First-principles data

uncovered (111) face of iridium, F atom (bonded to Ir of the surface) of reacted SF4 (split into F3S (on Ir) and F (on Ir)), adsorbate coverage of 0.98 per nm² by r2SCAN ΔSCF on r2SCAN+rVV10 geometries (remark: its lab check passed, but had no case like this; other products may be lower) -> binding energy of the F 1s photoemission line (zero at the Fermi level, calibrated using one measured line) 681.68 eV
uncovered (110) face of tungsten, F atom (bonded to Mo, and to W of the surface; one of 2 alike) of intact adsorbed MoF6, adsorbate coverage of 0.88 per nm² by PBEsol ΔSCF on r2SCAN+rVV10 geometries (remark: its lab check passed, but had no case like this; partly dissociated, with a bond stretched by over 18%; at best metastable, as a reacted form is lower) -> binding energy of the F 1s photoemission line (zero at the Fermi level, calibrated using one measured line) 684.42 eV
amorphous Al₂O₃ on an amorphous SiO₂ substrate, added F atom (bonded to 2 Al at 1.74 to 1.80 Å with an angle of 105°; 1.1 Å into the amorphous Al2O3 from the interface) at an O vacancy with added F (charge -1; 1.1 Å into the amorphous Al2O3 from the interface) in a stack by PBEsol ΔSCF on HSE06 geometries (remark: atoms' shifts narrowly missed their lab check; one small model of the interface; atoms move off their sites) -> EB(F 1s) with respect to the VBM of a-Al₂O₃, calibrated with a single experimental peak 684.15 eV
Ru(0001), with a full layer of H in fcc hollows, F atom (in C2H2F3O2; bonded to C; one of 3 alike) of reacted CF3COOH (turned into C2H2F3O2 (with H from the slab, on Ru)), coverage 0.99 per nm² by r2SCAN ΔSCF on r2SCAN+rVV10 geometries (remark: its lab check passed, but had no case like this; other products may be lower) -> binding energy of the F 1s photoemission line (zero at the Fermi level, calibrated using one measured line) 687.73 eV
α-cristobalite SiO₂ (101) with a trimethylsiloxy grafting density of 2.4 nm⁻² and a surface OH density of 2.4 nm⁻², F atom (bonded to B; one of 3 alike) of intact adsorbed BF3, adsorbate coverage of 0.61 per nm² by PBEsol ΔSCF on r2SCAN+rVV10 geometries (remark: its lab check passed, but had no case like this; one of several forms of this termination) -> F 1s binding energy (referenced to the vacuum level of the adsorbate-free surface, calibrated to one measured line) 691.53 eV
bare Si(100) p(2×2) surface with tilted dimers, F atom (bonded to C; one of 3 alike) of intact adsorbed CF3COOH, adsorbate coverage of 0.85 per nm² by HSE06 ΔSCF on r2SCAN+rVV10 geometries (remark: at best metastable, as a reacted form is lower) -> F 1s binding energy (referenced to the vacuum level of the adsorbate-free surface, calibrated to one measured line) 692.77 eV
uncovered (111) face of copper, F atom (bonded to 3 Cu of the surface) of reacted ClF (split into F (on Cu) and Cl (on Cu)), adsorbate coverage of 1.14 per nm² by RPBE ΔSCF on r2SCAN+rVV10 geometries (remark: its lab check passed, but had no case like this; other products may be lower) -> binding energy of the F 1s photoemission line (zero at the Fermi level, calibrated using one measured line) 683.11 eV
fluorinated monoclinic HfO2(-111), with 18.3 F per nm², surface F atom (bonded to 2 Hf; 3.0 Å below the adsorbate-free surface's top heavy atom) beside intact adsorbed acetylacetone (enol), coverage 0.76 per nm² by r2SCAN ΔSCF on r2SCAN+rVV10 geometries (remark: its lab check passed, but had no case like this; the surface is metastable, as it has a lower form; a bond of the surface opens) -> F 1s binding energy (referenced to the vacuum level of the adsorbate-free surface, calibrated to one measured line) 693.38 eV